r2SCAN meta-GGA run on NTa2 in P-31m, aluminum-for-tantalum substitution, chemical potentials bounded by the elemental phases or spontaneous vacancy formation, competing compounds not considered (remark: not checked against measurements) finished: E_sol(Al), Ta-rich, μ_Al = E_bulk(Al) = 1.38 eV, E_sol(Al), N-rich, μ_Al = E_bulk(Al) = -0.17 eV
DD-PBE0 on r²SCAN geometries run on one excess Ga atom in hydrogenated a-SiCN at 39 at.% H, +3 charge state, Fermi level at the middle of the gap, averaged over supercells using the most stable site in each (remark: not checked against measurements; the glass is a bond-switching model; the glass settled further in some cells) finished: solution energy relative to a free Ga atom = 3.13 eV
r2SCAN meta-GGA run on an extra W atom in amorphous Ru50Ta50, relaxed from the largest voids, mean over sites (remark: not checked against measurements; a learned potential made the glass) finished: E_sol (ref. bulk W) = 1.07 eV
r2SCAN meta-GGA run on RhSi in Pnma, oxygen interstitial, energetically preferred site, O with 3 Si and 1 Rh neighbors, referenced to O2 gas (remark: not checked against measurements) finished: solution energy without ZPE correction = 0.25 eV, heat of solution with zero-point correction = 0.28 eV
r²SCAN on r²SCAN+rVV10 geometries run on F-doped silicon oxide (SiOF) with 7 at.% F (amorphous Si36F8O68 model), one H2O molecule, most favorable site in one cell, center to nearest glass atom 2.54 Å before insertion, shortest contact after insertion 2.00 Å for H–F (remark: not checked against measurements; the glass is a bond-switching model) finished: E_sol (vs. free gas, < 0 if bound) = -0.37 eV
r2SCAN meta-GGA run on NTi in Fm-3m, tungsten-for-titanium substitution (remark: not checked against measurements) finished: W impurity formation energy, referenced to bulk W and bulk Ti = 3.79 eV
r²SCAN+rVV10 on rescaled r²SCAN geometries run on VN in P-6m2, H trapped at a vacancy of V, H next to 1 N, including the vacancy's formation, H taken from H2 gas, removed V referred to the pure element (remark: not checked against measurements) finished: solution energy without ZPE correction = 5.15 eV, impurity solution energy after r2SCAN zero-point correction = 5.30 eV
PBE0-D3(BJ) on r²SCAN+rVV10 geometries run on amorphous SiO2, one Cl2 molecule, at one cell's lowest site, centred 3.43 Å from the nearest atom of the undisturbed glass, closest contact Cl to O 2.90 Å (remark: not checked against measurements; a learned potential made the glass) finished: E_sol (vs. free gas, < 0 if bound) = -0.60 eV
r²SCAN+rVV10 on rescaled r²SCAN geometries run on AlN2Ti in I41/amd, oxygen trapped by the titanium vacancy, O next to 1 N and 1 Al, one Al atom moved from its own site to a site of Ti, host N displaced off the lattice sites, including the vacancy's formation, O taken from H2O with release of H2, removed Ti referred to the pure element (remark: not checked against measurements; a site further from the vacancy may bind it more) finished: solution energy without ZPE correction = 5.33 eV, impurity solution energy after r2SCAN zero-point correction = 5.13 eV
r2SCAN meta-GGA run on Ir_i in amorphous Hf41Si11N48, relaxed from the largest voids, site-averaged (remark: not checked against measurements; a learned potential made the glass) finished: E_sol (ref. bulk Ir) = -0.76 eV
r2SCAN meta-GGA run on In_i in amorphous Al2O3, +1 charge state, Fermi level at the middle of the gap, averaged over supercells using the most stable site in each (remark: not checked against measurements; a learned potential made the glass) finished: E_sol (ref. bulk In) = 1.34 eV, solution energy relative to a free In atom = -1.05 eV
PBEsol on r²SCAN geometries run on added indium atom in amorphous SiO2 of low density, q = 0, average of the lowest-energy sites of the cells (remark: not checked against measurements; the glass is a bond-switching model) finished: E_sol (ref. bulk In) = 2.44 eV, solution energy relative to a free In atom = -0.29 eV
r2SCAN meta-GGA run on Au in Fm-3m, oxygen interstitial, lowest-energy site, O coordinated by 4 Au, relative to gas-phase O2 (remark: this method missed its lab check on heats of solution) finished: solution energy without ZPE correction = 1.19 eV, heat of solution with zero-point correction = 1.21 eV
PBE0-D3(BJ) on r²SCAN+rVV10 geometries run on OSG (SiCOH) with one methyl group per three Si atoms (modeled as Si30C10O55H30), one triplet O2 molecule, most favorable site in one cell, center to nearest glass atom 2.75 Å before insertion, shortest contact after insertion 2.55 Å for O–H (remark: not checked against measurements; the glass is a bond-switching model; the search can miss sites where the gas takes an electron or reacts) finished: E_sol (vs. free gas, < 0 if bound) = -0.18 eV
DD-PBE0 on r²SCAN geometries run on one excess Mo atom in hydrogenated a-SiCN at 39 at.% H, +1 charge state, Fermi level at the middle of the gap, averaged over supercells using the most stable site in each (remark: not checked against measurements; the glass is a bond-switching model; the glass settled further in some cells) finished: solution energy relative to a free Mo atom = -1.72 eV
r2SCAN meta-GGA run on ZrB2 in P6/mmm, Ni on B's site (remark: not checked against measurements; may not be converged with the cell's size) finished: Ni impurity formation energy, referenced to bulk Ni and bulk B = 1.93 eV